First-principles data

## YBaCuFeO$_5$ (No. 99), (001) plane strained biaxially by +2.4%, remaining dimensions unchanged
PBEsol results
D(E) averaged from about 0.2 eV below to about 0.2 eV above E$_F$: 0.236 states/eV per atom
spin polarization near E$_F$: 7.19 %
maximum local spin moment: 3.528 μ_B
elastic strain energy: 17.53 meV per atom
mean biaxial stress (tension positive): 9.249 GPa

## Pd-Au compound PdAu (No. 166), (0001) plane strained biaxially by +2.25%, remaining dimensions unchanged
revPBE results
D(E) averaged from about 0.2 eV below to about 0.2 eV above E$_F$: 0.648 states/eV per atom
average Fermi velocity: 4.868 10⁵ m/s
elastic strain energy: 15.46 meV per atom
mean biaxial stress (tension positive): 6.034 GPa